formula & case & theory & remark & incremental reaction energy per added molecule (1.86 → 2.33 nm⁻², negative if exothermic) [eV] & incremental reaction energy per added molecule (2.33 → 3.11 nm⁻², negative if exothermic) [eV] \\
\hline
uncoated rutile-phase SnO₂(110) & ordered monolayer of the thiol C6H5F9S (R-SH → RS* + H*, R = 1H,1H,2H,2H-perfluorohexyl, H* on a surface anion) & optB88-vdW on rev-vdW-DF2 geometries & not checked against measurements; sensitive to the slab's thickness; a small difference, which magnifies errors & -2.6 & -2.3 \\